Compound; Case; Method; Remark; In 1s BE shift (initial state only) vs. mean In BE of the defect-free film [eV]; In 1s binding energy shift in the initial-state approximation, relative to the same atom without the defect [eV]
amorphous In-Zn oxide (In:Zn = 2:1); "In atom (with a share of the trapped electrons; neighbours O at 2.11, 2.14, 2.17 and 2.19 Å; nearest metal In at 2.92 Å; 4.39 Å from the defect) at interstitial H (charge -1; as a hydroxyl; nearest metals Zn at 2.5 Å, Zn at 2.6 Å, Zn at 2.6 Å, In at 2.7 Å and In at 2.8 Å)"; DFT-r2SCAN; "not checked against measurements; a learned potential made the glass; it may ionize in a larger cell; metals trap two of the electrons, and in HSE06 such forms are almost never as stable as charge +1; without the cell's charged background, about 0.2 eV higher per unit of positive charge; with the core hole its sign may differ"; 0.41; 0.12
a-In-Zn-O (cation ratio In:Zn = 1:2); "In atom (bonded to 5 O and 1 H; to 5 O without the defect; 2.00 Å from the defect) at an O vacancy holding two H (charge +2; as one H on metal and a hydroxyl; the missing O was bonded to 2 In and 1 Zn; nearest metals Zn at 1.9 Å, In at 2.0 Å, In at 2.0 Å, In at 3.2 Å and Zn at 3.9 Å)"; DFT-r2SCAN; "not checked against measurements; a learned potential made the glass; without the cell's charged background, about 0.2 eV higher per unit of positive charge; with the core hole its sign may differ"; 0.52; 0.59
amorphous oxide with a metal composition of In:Ga:Zn = 2:3:1; "In atom (bonded to 5 O; 2.88 Å from the defect) at interstitial H (charge +1; as a hydroxyl; nearest metals Ga at 2.6 Å, Zn at 2.6 Å, In at 2.7 Å, In at 2.7 Å and In at 2.7 Å)"; DFT-r2SCAN; "not checked against measurements; a learned potential made the glass; the structure isn't a minimum in HSE06; includes a lasting rearrangement of the glass; without the cell's charged background, about 0.2 eV higher per unit of positive charge; with the core hole its sign may differ"; 0.18; 0.00
a-In-Zn-O (cation ratio In:Zn = 1:5); "In atom (bonded to 6 O; 2.92 Å from the defect) at interstitial H (charge -1; as a hydroxyl; nearest metals Zn at 2.5 Å, Zn at 2.5 Å, Zn at 2.6 Å, Zn at 2.7 Å and In at 2.9 Å)"; DFT-r2SCAN; "not checked against measurements; a learned potential made the glass; it may ionize in a larger cell; metals trap two of the electrons, and in HSE06 such forms are almost never as stable as charge +1; includes a lasting rearrangement of the glass; without the cell's charged background, about 0.2 eV higher per unit of positive charge; with the core hole its sign may differ"; 0.08; -0.15